DFT results

When the reaction Sn* + 4 F* + 3 CH3SH(g) → Sn vacancy + SnF(SCH3)3(g) + 3 HF(g) at a top Sn atom (originally bonded to 5 O and 1 F) on fluorine-terminated rutile SnO2(110) at 9.3 F nm⁻² (1.29 nm² cell) is calculated with rev-vdW-DF2//r2SCAN+rVV10 (remark: r2SCAN+rVV10 missed its lab check on which materials etch; sensitive to the slab's thickness), the total reaction energy per atom removed is 3.99 eV.
We ran r2SCAN+rVV10 on the reaction Ga* + 3 F* + 2 Zn(C2H5)2(g) → GaF(C2H5)2(g) + 2 ZnF(C2H5)(g) at the added Ga atom (originally bonded to 6 F) on (01-12) GaF3 with one additional GaF3 unit (2.01 nm² cell) (remark: this method missed its lab check on which materials etch) and found that its total reaction energy per atom removed is 2.12 eV.
When the reaction Al* + 3 F* + 2 NH3(g) → Al vacancy + AlF3(NH3)2(g) at a top Al atom (originally bonded to 5 F) on amorphous AlF3 (1.39 nm² cell) is calculated with rev-vdW-DF2//r2SCAN+rVV10 (remark: not checked against measurements; one site of one small amorphous model), the total reaction energy per atom removed is 1.14 eV.
When the reaction Zr* + 4 F* + 2 H(Me2amd)(g) → Zr vacancy + ZrF2(Me2amd)2(g) + 2 HF(g) (Me2amd = N,N'-dimethylacetamidinate) at a top Zr atom (originally bonded to 6 F) on β-ZrF4(-111) (1.80 nm² cell) is calculated with rev-vdW-DF2//r2SCAN+rVV10 (remark: r2SCAN+rVV10 missed its lab check on which materials etch), the total reaction energy per atom removed is 2.91 eV.